First-principles data

compound, symmetry, system, functional, remark, Fermi velocity averaged over the Fermi surface [×10⁵ m/s]
ScNi, Pm-3m, r2SCAN structure, HSE06, -, 7.93
tetragonal Sc₂Au₂Sn, P4/mbm, r2SCAN structure, HSE06, -, 7.89
1T-rhodium ditelluride, -, r2SCAN structure, r²SCAN + SOC, "without dispersion, so weakly bound layers or chains may lie too far apart", 6.73
orthorhombic NbRh, Pmma, "r2SCAN structure, axes b < c < a", r²SCAN, -, 4.95
orthorhombic La₂Al₃Ge₄, Cmce, "r2SCAN structure, axes a < c < b", HSE06, -, 7.25
Ru2Si, Pnma, "r2SCAN structure, axes b < a < c", PBEsol, -, 3.15
Hf2Ge, I4/mcm, r2SCAN structure, r²SCAN + SOC, -, 5.55
monoclinic IrBi₂, P2₁/c, "r2SCAN structure, axes b < a < c", r²SCAN + SOC, "without dispersion, so weakly bound layers or chains may lie too far apart; its Fermi surface is small, so slight doping could change this greatly", 2.72